crystal & symmetry & system & expt. & method & remark & result \\
\hline
orthorhombic B3 W1 Zr1 & Cmcm & - & - & r2SCAN meta-GGA & - & rigidity modulus 226 GPa; elastic modulus 538 GPa \\
orthorhombic Pd2 Se4 Ta1 & Pnma & - & - & r2SCAN+rVV10 & - & V/N 20.9 Å^3/atom \\
tetragonal Ca4 O2 Si1 & I4/mmm & - & - & r2SCAN meta-GGA & the magnetic order is undecided & net magnetic moment μ 0.04 μB per atom \\
trigonal Ag1 O1 Pt3 & P$\bar{3}$ & - & - & r2SCAN meta-GGA & the magnetic order is undecided & max. atomic moment 0.28 Bohr magnetons; saturation magnetization 0.06 T; absolute spin polarisation at the Fermi level 8 %; energy gain of the FM state over the most stable alternative spin configuration -1 meV per magnetic atom \\
monoclinic O5 Ti2 V1 & Cc & - & - & r2SCAN+U & - & formation energy -3.02 eV/atom \\
tetragonal O4 Os1 Sc1 & I4$_{1}$md & - & - & r2SCAN meta-GGA & - & max. atomic moment 1.16 Bohr magnetons; saturation magnetization 0.00 T \\
tetragonal Mg1 Pd2 V4 & I4/mmm & - & - & r2SCAN+rVV10 & - & max. atomic moment 1.33 Bohr magnetons; saturation magnetization 0.00 T; absolute spin polarisation at the Fermi level 0.00 %; energy gain of the FM state over the most stable alternative spin configuration -58 meV per magnetic atom \\
trigonal In1 Sc1 Se3 & P$\bar{3}$m1 & - & - & r2SCAN+rVV10 & - & formation energy -1.28 eV/atom \\
trigonal Fe1 Mn2 V3 & P$\bar{3}$m1 & - & - & r2SCAN meta-GGA & - & V/N 13.3 Å^3/atom \\
hexagonal Fe3 Ge1 Sc1 Zr1(10$\bar{1}$2) surface & P6$_{3}$mc & - & - & r2SCAN meta-GGA & - & E$_{surf}$ 2.03 J/m² \\
orthorhombic Mo1 Se1 & Pmm2 & no spin & Mo6Se6 (phase not stated): formation enthalpy -478.4 kJ/mol (298 K, fluorine combustion calorimetry) & r2SCAN+rVV10 & - & formation energy -0.44 eV/atom \\
orthorhombic Ba1 O9 S3 & Imm2 & - & - & derived from DFT (r2SCAN) & - & E$_{g}$ (r2SCAN starting point of G0W0) 2.60 eV \\